{"formula": "Sc3NiSi3", "sg": "C2/m", "case": "-4.5% biaxial (001) strain at constant perpendicular cell length", "xc": "MACE-MPA-0 (machine-learned potential)", "E_strain [meV/atom]": 58.25, "average of the two in-plane principal stresses (tension taken as positive) [GPa]": -13.96}
{"formula": "Fe7Co", "sg": "Im-3m", "case": "-3% strain along the [110] axis, no transverse cell relaxation", "xc": "DFT-PBE", "remark": "doubtful", "E_strain [meV/atom]": 11.14}